Computed values

amorphous InGaZnO4 (cooled at 270 K/ps), Ga atom (bonded to 5 O; 2.60 Å from the defect) at interstitial H (charge +1; as a hydroxyl; nearest metals Ga at 2.3 Å, Zn at 2.5 Å, Zn at 2.6 Å, Ga at 2.6 Å and Zn at 2.8 Å)
functional: r2SCAN
remark: not checked against measurements; a learned potential made the glass; includes a lasting rearrangement of the glass; without the cell's charged background, about 0.2 eV higher per unit of positive charge; with the core hole its sign may differ
Ga 1s binding energy shift without final-state effects, relative to the Ga average in the defect-free film: -0.22 eV
ΔE_B(Ga 1s, initial state) with respect to the same site in the defect-free cell: 0.22 eV